| Compound | Symmetry | Case | Functional | Remark | Result |
|---|---|---|---|---|---|
| Ag2GeTe3 | Cc | hole-type charge carriers | r²SCAN with spin–orbit coupling | The undoped crystal's own electrons and holes change the coefficient by 10 μV/K or more up to 10¹⁹ per cm³ at 300 K, up to 10¹⁹ at 600 K and up to 10²⁰ at 900 K, and the second set's often at heavier doping and lower temperature too. Those values, of which some even have their sign reversed, hang on the gap, and on giving electrons and holes the same relaxation time. r2SCAN usually makes a gap too narrow. HSE06 gives these bands a gap of 0.27 eV | thermoelectric power (TEP) at 300 K with doping of 1e+18 per cubic centimetre 47 μV/K; thermoelectric power (TEP) at 300 K with doping of 1e+19 per cubic centimetre 206 μV/K; thermoelectric power (TEP) at 300 K with doping of 1e+20 per cubic centimetre 107 μV/K; thermoelectric power (TEP) at 300 K with doping of 1e+21 per cubic centimetre 37 μV/K |
| ordered SiSe0.5S1.5 | Cm | hole-type charge carriers | r²SCAN with spin–orbit coupling | - | thermoelectric power (TEP) at 300 K with doping of 1e+18 per cubic centimetre 641 μV/K; thermoelectric power (TEP) at 300 K with doping of 1e+19 per cubic centimetre 443 μV/K; thermoelectric power (TEP) at 300 K with doping of 1e+20 per cubic centimetre 250 μV/K; thermoelectric power (TEP) at 300 K with doping of 1e+21 per cubic centimetre 79 μV/K |
| PtF4 | Fdd2 | electrons | r²SCAN with spin–orbit coupling | The electrons are so heavy that they may hop rather than move in bands, which the calculation assumes | thermoelectric power (TEP) at 300 K with doping of 1e+18 per cubic centimetre -784 μV/K; thermoelectric power (TEP) at 300 K with doping of 1e+19 per cubic centimetre -586 μV/K; thermoelectric power (TEP) at 300 K with doping of 1e+20 per cubic centimetre -387 μV/K; thermoelectric power (TEP) at 300 K with doping of 1e+21 per cubic centimetre -193 μV/K |
| silver metaborate (AgBO2) | Cc | electrons as charge carriers | HSE06 with spin–orbit coupling | - | thermoelectric power (TEP) at 300 K with doping of 1e+18 per cubic centimetre -474 μV/K; thermoelectric power (TEP) at 300 K with doping of 1e+19 per cubic centimetre -279 μV/K; thermoelectric power (TEP) at 300 K with doping of 1e+20 per cubic centimetre -109 μV/K; thermoelectric power (TEP) at 300 K with doping of 1e+21 per cubic centimetre -26 μV/K |
| ordered W0.5Mo0.5Se2 | Cmm2 | hole-type charge carriers | HSE06 with spin–orbit coupling | - | thermoelectric power (TEP) at 300 K with doping of 1e+18 per cubic centimetre 495 μV/K; thermoelectric power (TEP) at 300 K with doping of 1e+19 per cubic centimetre 302 μV/K; thermoelectric power (TEP) at 300 K with doping of 1e+20 per cubic centimetre 147 μV/K; thermoelectric power (TEP) at 300 K with doping of 1e+21 per cubic centimetre 41 μV/K |
| indium mononitride (InN) | - | electrons as charge carriers | r²SCAN with spin–orbit coupling | The undoped crystal's own electrons and holes change the coefficient by 10 μV/K or more up to 10¹⁸ per cm³ at 600 K and up to 10¹⁹ at 900 K, and the second set's often at heavier doping and lower temperature too. Those values hang on the gap, and on giving electrons and holes the same relaxation time. r2SCAN usually makes a gap too narrow. HSE06 gives these bands a gap of 0.68 eV | thermoelectric power (TEP) at 300 K with doping of 1e+18 per cubic centimetre -85 μV/K; thermoelectric power (TEP) at 300 K with doping of 1e+19 per cubic centimetre -41 μV/K |
| pyrite-type GeN2 | - | electrons as charge carriers | r²SCAN with spin–orbit coupling | - | thermoelectric power (TEP) at 300 K with doping of 1e+18 per cubic centimetre -594 μV/K; thermoelectric power (TEP) at 300 K with doping of 1e+19 per cubic centimetre -396 μV/K; thermoelectric power (TEP) at 300 K with doping of 1e+20 per cubic centimetre -207 μV/K; thermoelectric power (TEP) at 300 K with doping of 1e+21 per cubic centimetre -67 μV/K |
| rock salt stannous selenide | - | hole-type charge carriers | HSE06 with spin–orbit coupling | - | thermoelectric power (TEP) at 300 K with doping of 1e+18 per cubic centimetre 212 μV/K; thermoelectric power (TEP) at 300 K with doping of 1e+19 per cubic centimetre 248 μV/K; thermoelectric power (TEP) at 300 K with doping of 1e+20 per cubic centimetre 80 μV/K; thermoelectric power (TEP) at 300 K with doping of 1e+21 per cubic centimetre 43 μV/K |
| HfSnSi2O7 | C2 | electrons as charge carriers | r²SCAN with spin–orbit coupling | - | thermoelectric power (TEP) at 300 K with doping of 1e+18 per cubic centimetre -540 μV/K; thermoelectric power (TEP) at 300 K with doping of 1e+19 per cubic centimetre -343 μV/K; thermoelectric power (TEP) at 300 K with doping of 1e+20 per cubic centimetre -160 μV/K; thermoelectric power (TEP) at 300 K with doping of 1e+21 per cubic centimetre -46 μV/K |
| LiY(CN2)2 | Pbcn | hole-type charge carriers | HSE06 with spin–orbit coupling | - | thermoelectric power (TEP) at 300 K with doping of 1e+18 per cubic centimetre 613 μV/K; thermoelectric power (TEP) at 300 K with doping of 1e+19 per cubic centimetre 416 μV/K; thermoelectric power (TEP) at 300 K with doping of 1e+20 per cubic centimetre 230 μV/K; thermoelectric power (TEP) at 300 K with doping of 1e+21 per cubic centimetre 90 μV/K |
| Ba3SeS2 | P-3m1 | hole-type charge carriers | HSE06 with spin–orbit coupling | - | thermoelectric power (TEP) at 300 K with doping of 1e+18 per cubic centimetre 529 μV/K; thermoelectric power (TEP) at 300 K with doping of 1e+19 per cubic centimetre 337 μV/K; thermoelectric power (TEP) at 300 K with doping of 1e+20 per cubic centimetre 174 μV/K; thermoelectric power (TEP) at 300 K with doping of 1e+21 per cubic centimetre 89 μV/K |
| CuAu2InO6 | C2/c | hole-type charge carriers | HSE06 with spin–orbit coupling | - | thermoelectric power (TEP) at 300 K with doping of 1e+18 per cubic centimetre 734 μV/K; thermoelectric power (TEP) at 300 K with doping of 1e+19 per cubic centimetre 536 μV/K; thermoelectric power (TEP) at 300 K with doping of 1e+20 per cubic centimetre 338 μV/K; thermoelectric power (TEP) at 300 K with doping of 1e+21 per cubic centimetre 146 μV/K |
| BaSrOTe | P4/nmm | electrons as charge carriers | r²SCAN with spin–orbit coupling | - | thermoelectric power (TEP) at 300 K with doping of 1e+18 per cubic centimetre -389 μV/K; thermoelectric power (TEP) at 300 K with doping of 1e+19 per cubic centimetre -200 μV/K; thermoelectric power (TEP) at 300 K with doping of 1e+20 per cubic centimetre -64 μV/K |
| stannic pyrophosphate (SnP2O7) | P-1 | electrons as charge carriers | HSE06 with spin–orbit coupling | - | thermoelectric power (TEP) at 300 K with doping of 1e+18 per cubic centimetre -438 μV/K; thermoelectric power (TEP) at 300 K with doping of 1e+19 per cubic centimetre -245 μV/K; thermoelectric power (TEP) at 300 K with doping of 1e+20 per cubic centimetre -87 μV/K; thermoelectric power (TEP) at 300 K with doping of 1e+21 per cubic centimetre -18 μV/K |
| pyrite-type SiAs2 | Pa-3 | electrons | HSE06 with spin–orbit coupling | - | thermoelectric power (TEP) at 300 K with doping of 1e+18 per cubic centimetre 6 μV/K; thermoelectric power (TEP) at 300 K with doping of 1e+19 per cubic centimetre 6 μV/K; thermoelectric power (TEP) at 300 K with doping of 1e+20 per cubic centimetre 7 μV/K; thermoelectric power (TEP) at 300 K with doping of 1e+21 per cubic centimetre 5 μV/K |
| Ag3Rh(PO4)2 | C2/m | electrons as charge carriers | r²SCAN with spin–orbit coupling | - | thermoelectric power (TEP) at 300 K with doping of 1e+18 per cubic centimetre -437 μV/K; thermoelectric power (TEP) at 300 K with doping of 1e+19 per cubic centimetre -248 μV/K; thermoelectric power (TEP) at 300 K with doping of 1e+20 per cubic centimetre -132 μV/K; thermoelectric power (TEP) at 300 K with doping of 1e+21 per cubic centimetre -98 μV/K |